Simulation summary

| crystal | symmetry | method | calculated direct band gap [eV] |
|---|---|---|---|
| CoSBr | Pmmn | HSE06 | 1.30 |